Simulation summary

Task: estimate the rVV10 result for Mo3V3Sb2 [R32, No. 155].
Answer: formation energy 0.0 eV/atom

Q: What does rVV10 give for AgCuS4O10 [P-1, No. 2]?
A: The density is 3.158 g cm⁻³, the mean distance to the closest neighbouring atom is 1.606 Å, the a-axis length is 4.920 Å, the b-axis length is 6.591 Å, the lattice parameter c is 8.381 Å and the average S-site bond length (3 nearest neighbors) is 1.596 Å.